Calculated properties

At the PBEsol level, the (110) surface of Mn3Si (#225) (5.9-Å-thick slab) (remark: doubtful) shows a magnetic moment of 0.50 μB/atom. At the PBE level, the (010) surface of W2Ag (#69) (11.1-Å-thick slab) shows an E_vac − E_F of 4.69 eV. According to r2SCAN, CdHgCa2S4 (#156) has a computed max. energy gap near E_F of 1.207 eV and a computed energy gap between occupied and unoccupied states of 1.207 eV. At the HSE06@PBE level, WMoTe4 (#8) shows a computed band gap of 1.06 eV.